Calculated properties

aqueous AlF2(H2O)-NHAl(OH)2(H2O) + F⁻ reaction (Al–N cleavage, AlN cluster model), extra explicit waters: 3, etchant: 1 M, path: new group binds to the metal first / LC-ωPBE-D3(BJ)/SMD//B3LYP-D4 (remark: this method missed its lab check; includes the metal's uptake of water; the metal may hold too few waters; forms with a further bridge, which can be much lower, were left out) / relative Gibbs energy of the pre-reactive complex (25 °C, separated reactants as zero) -8.5 kJ mol⁻¹ / Gibbs free energy of the first transition state (Al-F bond formation and 2 H transfers) relative to the separated reactants at 25 °C 24.1 kJ mol⁻¹ / G_rel of the intermediate after coordination of a new non-water ligand to the metal and before bond cleavage (25 °C, reference: separated reactants) -27.8 kJ mol⁻¹ / Gibbs free energy of TS2 (Al–N bond cleavage) relative to the separated reactants at 25 °C 23.6 kJ mol⁻¹ / Gibbs free energy of the product complex relative to the separated reactants at 25 °C -62.5 kJ mol⁻¹
H3O⁺-assisted Si–O bond cleavage by HF in the low-k organosilicate cluster model Si(CH3)2(OH)-OSi(OH)3 in aqueous solution, reactants plus 3 explicit H2O, preformed etchant complex conc. 1 M, direct non-adduct route / r²SCAN-D4/SMD//B3LYP-D4 (remark: this method missed its lab check) / relative Gibbs energy of the pre-reactive complex (25 °C, separated reactants as zero) 6.1 kJ mol⁻¹ / Gibbs free energy of the product complex relative to the separated reactants at 25 °C 2.6 kJ mol⁻¹
Ge–Ge bond cleavage in GeH(OH)2-GeH3 (Ge cluster model) by H2O, assisted by H3PO4, in aqueous solution, adduct-free direct pathway, 1 M etchant, 3 added explicit waters / ωB97M-V/SMD//B3LYP-D4 (remark: this method missed its lab check) / relative Gibbs energy of the pre-reactive complex (25 °C, separated reactants as zero) 12.3 kJ mol⁻¹ / Gibbs energy of activation Δ‡G at 25 °C for step 1 (germanium–oxygen bond formation, germanium–germanium bond cleavage and hydrogen transfer) referenced to the separated reactants 152.4 kJ mol⁻¹ / relative Gibbs energy ΔG of the intermediate (bond cleaved, incoming group bound to the central atom, 25 °C, separated reactants as zero) 145.7 kJ mol⁻¹ / free energy at 25 °C of the second activated complex (2 hydrogen transfers) relative to the sum of the individual reactant free energies 146.7 kJ mol⁻¹ / Gibbs free energy of the product complex relative to the separated reactants at 25 °C 12.4 kJ mol⁻¹
the aqueous cleavage of the Si-O bond of Si(C(CH3)3)(OH)2-OSiH3 (a cluster model of a low-k film or a silane's monolayer) by H3PO4, 3 further explicit waters, etchant at 1 mol/L, associative path / r²SCAN-D4/SMD//B3LYP-D4 (remark: this method missed its lab check) / relative Gibbs energy of the pre-reactive complex (25 °C, separated reactants as zero) 11.8 kJ mol⁻¹ / Gibbs free energy of the first transition state (Si-O bond formation and H transfer) relative to the separated reactants at 25 °C 86.3 kJ mol⁻¹ / G_rel of the 1st intermediate (adduct, T = 25 °C, referenced to separated reactants) 67.8 kJ mol⁻¹ / relative free energy at 25 °C of the adduct formed as the second intermediate, with the sum of the isolated reactants set to zero 95.1 kJ mol⁻¹ / free energy of adduct intermediate IM3 with respect to the isolated reactants at 25 °C 85.4 kJ mol⁻¹ / ΔG(isolated reactants → Si–O cleavage TS4) at 25 °C 86.4 kJ mol⁻¹
the aqueous cleavage of the Ge-Ge bond of Ge(OH)2F-GeH3 (a cluster model of germanium) by HF2⁻, 3 further explicit waters, etchant at 1 mol/L, associative path / PBE0-D3(BJ)/SMD//B3LYP-D4 (remark: this method missed its lab check) / relative Gibbs energy of the pre-reactive complex (25 °C, separated reactants as zero) 16.4 kJ mol⁻¹ / G_rel of the 1st intermediate (adduct, T = 25 °C, referenced to separated reactants) 13.4 kJ mol⁻¹ / TS2 free energy at 25 °C referenced to infinitely separated reactants (Ge-F bond forming, 2 H transfers) 74.9 kJ mol⁻¹ / relative free energy at 25 °C of the adduct formed as the second intermediate, with the sum of the isolated reactants set to zero 38.4 kJ mol⁻¹ / Gibbs energy of the third transition state relative to the separated reactants, Ge-Ge breaks, 25 °C 140.8 kJ mol⁻¹ / Gibbs free energy of intermediate 3 (bond cleaved, new group on the central atom) relative to the separated reactants at 25 °C 122.3 kJ mol⁻¹
aqueous cleavage of the B-O bond of [BF3-OH]⁻ by HF with H3O⁺, reactants plus 3 explicit H2O, preformed etchant complex conc. 1 M, direct non-adduct route / DLPNO-CCSD(T)/CBS//B3LYP-D4 plus ωB97M-V/SMD solvation (remark: this method missed its lab check) / relative Gibbs energy of the pre-reactive complex (25 °C, separated reactants as zero) -10.2 kJ mol⁻¹
cleavage by H3PO4 of the Si–N bond of Si(SiH3)3–NHSiH3, a silicon-rich silicon nitride cluster, in aqueous medium, adduct-free direct pathway, 1 M etchant, 3 added explicit waters / ωB97M-V/C-PCM//B3LYP-D4 (remark: this method missed its lab check) / relative Gibbs energy of the pre-reactive complex (25 °C, separated reactants as zero) 34.2 kJ mol⁻¹ / Gibbs free energy of the product complex relative to the separated reactants at 25 °C -20.9 kJ mol⁻¹
the aqueous cleavage of the Si-Br bond of Si(SiH3)3-Br (a cluster model of silicon after a halogen's etch) by OH⁻, no further explicit waters, etchant at 1 mol/L, direct path with no adduct / ωB97M-V/SMD//B3LYP-D4 (remark: this method missed its lab check; with so few waters the separated reactants lie too high, so the etchant seems too reactive) / relative Gibbs energy of the pre-reactive complex (25 °C, separated reactants as zero) 17.0 kJ mol⁻¹ / Gibbs free energy of the product complex relative to the separated reactants at 25 °C -137.1 kJ mol⁻¹
silicon nitride wet-etch step in which two HF molecules cleave the Si-N bond of the model cluster Si(NHSiH3)2(NH2)-NH2 in water, 3 extra explicit H2O, [preassociated etchant] = 1 M, associative mechanism / LC-ωPBE-D3(BJ)/SMD//B3LYP-D4 (remark: this method missed its lab check) / relative Gibbs energy of the pre-reactive complex (25 °C, separated reactants as zero) -15.7 kJ mol⁻¹ / Gibbs free energy of the first transition state (Si-F bond formation and H transfer) relative to the separated reactants at 25 °C 5.8 kJ mol⁻¹ / G_rel of the 1st intermediate (adduct, T = 25 °C, referenced to separated reactants) -42.3 kJ mol⁻¹ / free energy at 25 °C of the second activated complex (2 hydrogen transfers) relative to the sum of the individual reactant free energies -46.4 kJ mol⁻¹ / relative free energy at 25 °C of the adduct formed as the second intermediate, with the sum of the isolated reactants set to zero -75.4 kJ mol⁻¹ / Gibbs energy ΔG of the Si–N bond-breaking transition state TS3 at 25 °C referenced to infinitely separated reactants -35.7 kJ mol⁻¹
the aqueous cleavage of the Si-N bond of Si(OH)3-NHSiF3 (a cluster model of silicon nitride) by OH⁻, 3 further explicit waters, etchant at 1 mol/L, associative path / LC-ωPBE-D3(BJ)/SMD//B3LYP-D4 (remark: this method missed its lab check) / relative Gibbs energy of the pre-reactive complex (25 °C, separated reactants as zero) -17.9 kJ mol⁻¹ / Gibbs free energy of the first transition state (Si-O bond formation and H transfer) relative to the separated reactants at 25 °C 44.5 kJ mol⁻¹ / Gibbs energy of the addition intermediate at 25 °C measured from the isolated reactants 8.7 kJ mol⁻¹ / Gibbs free energy of the product complex relative to the separated reactants at 25 °C -30.8 kJ mol⁻¹
oxidation of the Si–H bond in the silicon cluster model Si(SiH3)F2–H by aqueous H2SO5, extra explicit H2O: 3, etchant: 1 M and preassociated, oxidation: multistep / LC-ωPBE-D3(BJ)/SMD//B3LYP-D4 (remark: this method missed its lab check) / relative Gibbs energy of the pre-reactive complex (25 °C, separated reactants as zero) 19.3 kJ mol⁻¹ / Gibbs energy of the addition intermediate at 25 °C measured from the isolated reactants 54.1 kJ mol⁻¹ / second transition-state free energy at 25 °C for oxygen–hydrogen bond formation with hydrogen transfer and cleavage of the Si–H and O–O bonds, referenced to infinitely separated reactants 110.7 kJ mol⁻¹ / Gibbs free energy of the product complex relative to the separated reactants at 25 °C -449.2 kJ mol⁻¹
aqueous-phase scission of the germanium–oxygen bond in Ge(OGeH3)2(OH)-OGeH3 (a molecular model for GeO2) by the OH⁻ ion, 3 extra explicit H2O, [etchant] = 1 M, associative pathway / r²SCAN-D4/SMD//B3LYP-D4 (remark: this method missed its lab check) / relative Gibbs energy of the pre-reactive complex (25 °C, separated reactants as zero) -8.6 kJ mol⁻¹ / Gibbs free energy of the first transition state (Ge-O bond formation and 2 H transfers) relative to the separated reactants at 25 °C 27.3 kJ mol⁻¹ / Gibbs energy of the addition intermediate at 25 °C measured from the isolated reactants -11.3 kJ mol⁻¹ / Gibbs free energy of TS2 (Ge–O bond cleavage) relative to the separated reactants at 25 °C 19.8 kJ mol⁻¹ / Gibbs free energy of the product complex relative to the separated reactants at 25 °C -7.0 kJ mol⁻¹
the aqueous cleavage of the Al-As bond of AlCl2(H2O)-AsH2 (a cluster model of AlAs) by HBr, 3 further explicit waters, etchant at 1 mol/L, its parts already together, direct path with no adduct / PBE0-D3(BJ)/SMD//B3LYP-D4 (remark: this method missed its lab check; includes the metal's uptake of water; the metal may hold too few waters) / relative Gibbs energy of the pre-reactive complex (25 °C, separated reactants as zero) 0.4 kJ mol⁻¹ / Gibbs energy at 25 °C of the hydrogen-transfer transition state TS1 with respect to the infinitely separated reactants 12.8 kJ mol⁻¹ / relative Gibbs free energy of the intermediate at 25 °C (bond not yet cleaved, nothing new on the metal centre apart from water, separated reactants = 0) -66.5 kJ mol⁻¹ / ΔG of TS2 relative to the separated reactants (Al–Br formation and Al–As cleavage, 25 °C) -22.4 kJ mol⁻¹ / Gibbs free energy of the product complex relative to the separated reactants at 25 °C -55.2 kJ mol⁻¹
the aqueous oxidation of the Si-Si bond of SiH(SiH3)F-SiH3 (a cluster model of silicon) by H2O2 with HF, 3 further explicit waters, etchant at 1 mol/L, its parts already together, multistep oxidation / r²SCAN-D4/SMD//B3LYP-D4 (remark: this method missed its lab check; a structure keeps a stray imaginary mode) / relative Gibbs energy of the pre-reactive complex (25 °C, separated reactants as zero) 21.7 kJ mol⁻¹
the aqueous cleavage of the Al-N bond of Al(NH2)2(NH3)-NHAl(NH2)2(NH3) (a cluster model of AlN) by HCl, 3 further explicit waters, etchant at 1 mol/L, its parts already together, direct path with no adduct / ωB97M-V/SMD//B3LYP-D4 (remark: this method missed its lab check; includes the metal's uptake of water; the metal may hold too few waters; forms with a further bridge, which can be much lower, were left out) / relative Gibbs energy of the pre-reactive complex (25 °C, separated reactants as zero) -318.7 kJ mol⁻¹ / free-energy barrier from the separated reactants for Al–Cl bond formation and Al–N bond cleavage at 25 °C -217.6 kJ mol⁻¹ / Gibbs free energy of the product complex relative to the separated reactants at 25 °C -275.7 kJ mol⁻¹
the aqueous cleavage of the Si-N bond of Si(NH2)3-NH2 (a cluster model of silicon nitride) by HF, 1 further explicit water, etchant at 1 mol/L, associative path / LC-ωPBE-D3(BJ)/SMD//B3LYP-D4 (remark: this method missed its lab check) / relative Gibbs energy of the pre-reactive complex (25 °C, separated reactants as zero) -4.2 kJ mol⁻¹ / Gibbs energy of activation Δ‡G for TS1 measured from the isolated reactants (formation of the Si-F bond, 25 °C) 13.8 kJ mol⁻¹ / G_rel of the 1st intermediate (adduct, T = 25 °C, referenced to separated reactants) -50.5 kJ mol⁻¹ / relative free energy at 25 °C of the adduct formed as the second intermediate, with the sum of the isolated reactants set to zero -50.2 kJ mol⁻¹ / Gibbs free energy of TS2 (Si–N bond cleavage) relative to the separated reactants at 25 °C -29.0 kJ mol⁻¹ / Gibbs free energy of the product complex relative to the separated reactants at 25 °C -90.9 kJ mol⁻¹